Simulation summary

Compound; Symmetry; Method; Debye temperature from elastic constants [K]; measured
BaSrZr2O6; Amm2; DFT-PBEsol; 522.3; -
HfTiN2; P4/mmm; DFT-PBEsol; 643.2; -
fcc nickel; -; DFT-PBE; 493.2; Debye temperature 375 K (coarse-grained)
HfGeSi4N8; No. 6; GFN1-xTB (tight binding); 433.8; -
TiSiO4 (titanium orthosilicate); No. 82; DFT-PBE; 454.9; -
ordered Si0.5Sn0.5; No. 194; PET-OMAD-S (machine-learned potential); 245.8; -
PbCdSSe; P4/mmm; DFT-PBEsol; 227.2; -
ScGa2AlS6; No. 146; DFT-PBEsol; 364.9; -
InGa3Al3Sb7; No. 8; PET-OMAD-S (machine-learned potential); 243.1; -
B2AlN3; No. 44; SevenNet-l3i5 (machine-learned potential); 1187; -
ordered AlAs0.2Sb0.8; No. 44; SevenNet-0+D3(BJ) (machine-learned potential); 238.5; -
In3Ga2AlP6; C222; PET-OMAD-S (machine-learned potential); 333.8; -
wurtzite Si0.5Ge0.5; -; DFT-PBE; 449.7; -
ordered CdSe0.25Te0.75; No. 115; DFT-PBE; 160.6; -
HgTe; F-43m; PET-OMat-S (machine-learned potential); 154.1; Debye temperature 147.5 K (calorimetric, limit T to 0 K)
RbCOF3 (rubidium trifluoromethoxide); No. 14; DFT-PBEsol; 181.3; -
ordered Mg0.25Cd0.25Zn0.5Te; No. 156; DFT-PBE; 185.8; -
BaHfZn2; No. 123; DFT (r2SCAN); 230.1; -
indium antimonide-IV; No. 63; DFT (LDA); 155.2; InSb (zincblende, F-43m): Debye temperature 200 K (from elastic constants)
Li2TaSbO6; No. 148; DFT-PBEsol; 602.8; -
YGa2; No. 191; DFT-PBEsol; 371.2; -
PbTi2SnO6; P4mm; DFT-PBEsol; 345.1; -
Li2MgSb; No. 123; DFT-PBE; 360.1; -
YScGaN3; No. 156; DFT-PBEsol; 545.5; -